DFT results

We ran r2SCAN+rVV10 on the reaction Hf(NMe2)4 → C8H23HfN4* + H* (by C-H scission; Hf(NMe2)4 = tetrakis(dimethylamido)hafnium) at a full inhibitor layer of (dimethylamino)trimethylsilane (bound by SiMe3(NMe2) → SiC5H14N* + ½ H2; 1.9 per nm²) on bare Ru(0001) (1.57 nm² cell) (remark: not checked against measurements; the inhibitors move aside, over an unknown barrier) and found that its transition-state level, with the zero of energy at the separated reactants is 0.25 eV, its energy barrier with respect to the adsorbed state is 0.96 eV, its transition-state energy difference between the inhibited and uninhibited surfaces (inhibited − uninhibited, each at its best site) is 3.82 eV and its adsorbed-product state energy with respect to the isolated reactants is -0.49 eV.

When the reaction Ru(tmm)(CO)3 → Ru(tmm)(CO)2* + CO* (Ru(tmm)(CO)3 = tricarbonyl(trimethylenemethane)ruthenium) at a full inhibitor layer of CF3COOH (bound by CF3COOH → C2O2F3* + ½ H2; 5.6 per nm²), less one molecule per cell, on clean (100) surface of TiN (1.78 nm² cell) is calculated with r2SCAN+rVV10 (remark: not checked against measurements; from a constrained structure, not a true saddle), the transition-state level, with the zero of energy at the separated reactants is 0.31 eV and the transition-state energy difference between the inhibited and uninhibited surfaces (inhibited − uninhibited, each at its best site) is 1.08 eV.